Calculated properties

tetragonal TaW₂Mo₅ [I4/mmm] / DFT-LDA / DOS near EF (about ±0.2 eV) 0.504 states/eV per atom
tetragonal ordered K₀.₅Na₀.₅MgBi [P4mm] / HSE06 hybrid DFT / calculated electronic band gap 0.69 eV
cubic FeNi₇ [Fm3̄m], on the lattice of FePd7 / r2SCAN meta-GGA / DOS near EF (about ±0.2 eV) 1.165 states/eV per atom / spin polarization near the Fermi level -67.72 % / maximum spin magnetic moment on a single atom 3.465 μB
tetragonal Zr₂Au₃Ag [P4mm] / PET-OMat-S (machine-learned potential) / minimum optical phonon frequency ω_min at the Γ point (imaginary modes negative) 60.30 cm^-1
Si3C2 [Cm], -1.6% biaxial strain in the (001) plane / MEAM (force field) (remark: doubtful: it relaxed to a cell whose proportions differ from the given one's by over 8%) / minimum optical phonon frequency ω_min at the Γ point (imaginary modes negative) 117.4 cm^-1
rhombohedral ScAlO₃ [R3̄] / DFT (PBEsol) / mean long-wavelength refractive index 2.043 / birefringence Δn (ne − no) -0.058
cubic KSrP [F4̄3m] / PET-OMat-S (machine-learned potential) (remark: without LO-TO splitting) / highest Γ-point phonon frequency 182 cm^-1
AlWN3 [P21/m] / DFT (PBEsol) / density 6.544 g/cc / avg. NN distance rNN 1.866 Å / lattice parameter a 5.517 Å / cell parameter along the b axis 3.061 Å / cell parameter along the c axis 7.720 Å / ∠(a, c) of the conventional cell 100.2 degrees
rhombohedral ordered LaTe₀.₅S₀.₅ [R3m], on the lattice of Y2TeS / DFT (PBEsol) (remark: doubtful) / 300 K lattice-scattering resistivity in the basal plane 19.20 uOhm cm / c-axis ρe-ph at 300 K 68.92 uOhm cm / λep 0.104 / electron mean free path at 300 K 23.92 nm
GaAlB2N4 [R3m] / r²SCAN-L / directional harmonic mean hole mass ⟨1/mh*⟩⁻¹ 0.660 m0
trigonal ordered WS₁.₂₅Se₀.₇₅ [P3m1], at 0.5 GPa / r²SCAN+D3(BJ) / volume 18.7 Å^3/atom
In3Au4Zn [P4/mmm] / rSCAN / calculated electronic band gap 0.00 eV
Rb2CaF4 [I4/mmm] / DFT (PBEsol) / electron effective mass m* 0.51 m0
Sr2Ir3Ge [R-3m] / DFT (PBEsol) / bulk modulus 139 GPa
Y6AlGaN2 [Fm-3m], +2.25% shear strain between [110] and [001] / HSE06 hybrid DFT / DOS near EF (about ±0.2 eV) 0.344 states/eV per atom / strain energy Es 2.390 meV atom⁻¹ / stress in shear 1.588 GPa
BaSr3Ca2O6 [C2/m] / SevenNet-l3i5+D3(BJ) (machine-learned potential) (remark: doubtful: the cell and its end members may not have kept one structure) / ΔE_mix vs. P4/mmm SrCaO₂ and P4/mmm BaSrO₂ 5.803 meV atom⁻¹